Simulation summary

Hf4AuZn in C2/m / DFT-PBEsol / mean interatomic distance between hafnium and its 12 nearest neighbouring atoms: 3.052 Å
AlFeNiRu in F-43m, Ir incorporated on the Ru sublattice, 1 in 8 / DFT-PBE (remark: doubtful) / DOS within ~0.4 eV of EF: 0.739 states/eV per atom
O3-type CrNaS2 in R-3m, I incorporated on the S sublattice, 1 in 14 / DFT-PBEsol / total spin magnetic moment of the cell: 22 μB / highest spin moment of any atom: 2.809 μB
ZrNb2 in Fmmm / revPBE / density of states at the Fermi level: 1.591 states/eV per atom / average Fermi velocity: 4.015 10⁵ m/s
Hf4S5ClSe2 in P3m1, middle pair / r2SCAN+D3(BJ) / defect pairing energy (negative when pairing is favourable): -0.011 eV
L12 Al3Sc, (111) facet, 9.4 Å film / WC (remark: doubtful) / DOS within ~0.2 eV of EF: 0.488 states/eV per atom
CdP2Sn in R3m, (11-20) facet, 6.3 Å film / PBEsol+D3(BJ) (remark: doubtful: it includes the strain energy of another functional's geometry) / surface energy per unit area: 0.8 J/m2
ordered In0.2Ga0.4Al0.4Sb in R3m / MACE-MPA-0 (machine-learned potential) / isotropic shear modulus μ (Hill approximation): 23.06 GPa / Young's modulus (Voigt–Reuss–Hill average): 59.59 GPa / elastic stiffness coefficient c11: 84.01 GPa / elastic stiffness coefficient c12: 31.61 GPa / elastic stiffness coefficient c13: 26.82 GPa / elastic stiffness coefficient c33: 91.64 GPa
CSi5 in Imm2 / DFT-PBEsol / lattice constant a: 3.541 Å / unit cell dimension b: 10.82 Å / cell length c: 5.092 Å
MnO4V in Cmcm / DFT-PBEsol / computed band gap Eg: 0.0 eV
AsB in P6_3/mmc, ultrathin sheet, 1 layer / DFT (LDA) / energy of cleavage: 0.2 J/m2
ordered W0.5Mo0.5GeSi in C2/m, (100) facet, 16.0 Å film / DFT-PBEsol / work function: 4.5 eV
CuMn in R-3m, (11-20) facet, 7.7 Å film / DFT-PBE (remark: not the ground state) / net magnetic moment μ: 1.7 μB/atom
ordered Sn0.5Si0.5O2 in I4_1/amd / DFT-PBE / computed band gap Eg: 1.9 eV
Al2Ru in Fm-3m, (110) facet, 4.1 Å film / optB88-vdW / DOS within ~0.2 eV of EF: 0.438 states/eV per atom
CoCuAl in F-43m / MACE-MPA-0 (machine-learned potential) / volume per atom: 14 Å^3/atom